DFT results

| Crystal | Space group | System | Functional | Remark | Result |
|---|---|---|---|---|---|
| wurtzite CdS | P63mc | Cl on S's site, with the pure elements as reservoirs | HSE06 | not checked against measurements | formation energy for EF in the middle of the band gap -0.68 eV; preferred defect charge q with the electron chemical potential at mid-gap 1 e; E_f(q = +1, EF = E_VBM) -1.79 eV |
| amorphous ternary oxide containing gallium and zinc in a mole ratio of 1 to 1 | - | H atom (neighbours Ga at 1.61 Å (which has 3 O), Zn at 1.68 Å (3 O); nearest O at 2.57 and 2.73 Å) at an O vacancy holding one H (charge 0; as H on metal; the missing O was bonded to 2 Ga and 1 Zn; nearest metals Ga at 1.6 Å, Ga at 2.0 Å, Zn at 2.2 Å, Ga at 3.3 Å and Ga at 3.5 Å) | r2SCAN | a learned potential made the glass; it may ionize in a larger cell; this form is never the stable one in HSE06 | s-like net spin within the atom's PAW radius 0.020 electrons |
| zinc blende Al0.75Sc0.25N doped with 16.7% Gd on the cation sites | - | cell and ions relaxed to zero stress, single Al28Sc12Gd8N48 SQS cell | r2SCAN+rVV10 | not checked against measurements | relative energy (wurtzite phase = 0) 115.8 meV per formula unit |
| OH-covered Cu2O(100) (5.6 bridging OH per nm²), a model for native Cu oxide | - | reaction HfI4 → HfI3* + I* (with one of the surface's OH pulled off it and onto the Hf in the product's settled form), 1.43 nm² supercell, gas pressure 10 Pa | transition-state theory on r2SCAN+rVV10 | this method missed its lab check on sticking probabilities; a lower path may exist; includes a rearrangement of the surface; the saddle covers only part of the step | log10(r_net / s⁻¹) per site at 150 °C, competing reactions neglected 4.0; log10(r_net / s⁻¹) per site at 250 °C, competing reactions neglected 3.9; log10(r_net / s⁻¹) per site at 350 °C, competing reactions neglected 3.9; log10(r_net / s⁻¹) per site at 450 °C, competing reactions neglected 3.9 |
| OH/H-terminated Si(100)-(2×1) (one of each per dimer, all OH on the same side of the dimer row) | - | reaction O-H* + MoO2Cl2 → O-MoO2Cl* + HCl, 1.18 nm² supercell, gas pressure 10 Pa | transition-state theory on HSE06-D3(BJ)//r2SCAN+rVV10 | r2SCAN+rVV10 missed its lab check on sticking probabilities | activation energy of the reaction from the adsorbed state, from the local Arrhenius slope at 250 °C 0.63 eV; base-10 logarithm of the unimolecular rate constant from the adsorbed state in s⁻¹ at 250 °C 6.8; log10 kr (reverse reaction, kr in s⁻¹) at 250 °C 10.4; log10 of the reaction probability at 250 °C -2.2 |
| dissociative electron ionization of gaseous GaH3(NH3) to GaH3⁺ (as an ion–neutral complex), NH3 and 2 electrons | - | - | B2GP-PLYP-D3(BJ)//ωB97X-D3(BJ) | not checked against measurements | thermodynamic threshold energy at 0 K 10.96 eV |
| A-La2O3 | - | Al interstitial (Al_{i}) | r2SCAN with HSE06 band edges | r2SCAN misplaces the host's 4f levels; a lower state may be missing; a charge may not be stable; the host's gap may be too narrow | ε(+3/+1) − Ev 4.10 eV; Ec − ε(+3/+1) 1.19 eV |
| bare Ru(0001) | - | reaction Ru(dmbd)(CO)3 → Ru(dmbd)(CO)2* + CO* (Ru(dmbd)(CO)3 = tricarbonyl(2,3-dimethylbutadiene)ruthenium) at a full inhibitor layer of acetic acid (bound by AcOH → C2H3O2* + ½ H2; 7.6 per nm²), 1.57 nm² cell, gas at 10 Pa | transition-state theory on optB88-vdW//r2SCAN+rVV10 | not checked against measurements; a surface atom is drawn up, over an unknown barrier; from a constrained structure, not a true saddle; other bonds change too; the final products' energy is unknown; the inhibitors move aside, over an unknown barrier; the top may be a constrained point on the way into the layer; with estimated vibrations | log10(r_net / s⁻¹) per site at 150 °C, competing reactions neglected -57.9; log10(r_net / s⁻¹) per site at 250 °C, competing reactions neglected -47.4; log10(r_net / s⁻¹) per site at 350 °C, competing reactions neglected -40.2 |
| amorphous Al2O3 surface with an F coverage of 7.2 nm⁻² | - | reaction Al(hfac)* + 2 F* → Al vacancy + AlF2(hfac)(g) at a top Al atom (originally bonded to 2 O and 2 F), 1.11 nm² surface cell | HSE06-D3(BJ)//r2SCAN+rVV10 | not checked against measurements; one patch of a glass that a learned potential made; the surface is metastable, as it has a lower form | desorption energy of the volatile etch product 2.83 eV |
| TaN | P-62m | O trapped at a vacancy of Ta, the lowest of the inequivalent Ta sites, O next to 3 Ta and 6 N | r2SCAN | not checked against measurements | vacancy trapping energy of interstitial oxygen neglecting zero-point energy (positive when trapping is favorable) 0.24 eV; interstitial O–vacancy binding energy including zero-point energy (positive = attractive) 0.25 eV |
| SiMe3(OMe) adsorbed on bare RuO2(110) | - | molecularly adsorbed at 0.85 per nm² | vdW-DF2 | the same calculation in r2SCAN+rVV10 missed its lab check; at best metastable, as a reacted form is lower in r2SCAN+rVV10 | Ead (negative values indicate attraction to the surface) -1.47 eV |
| amorphous ternary oxide containing indium and zinc in a mole ratio of 1 to 3 | - | In atom (bonded to 5 O; to 6 O without the defect; 2.43 Å from the defect) at an O vacancy holding one H (charge +1; as H on metal; the missing O was bonded to 2 In and 2 Zn; nearest metals Zn at 1.8 Å, In at 2.2 Å, In at 2.4 Å, Zn at 2.6 Å and Zn at 3.0 Å) | r2SCAN | such values missed their lab check, which had only other elements; a learned potential made the glass | C_Q(¹¹⁵In) -119 MHz; EFG tensor asymmetry 0.85 |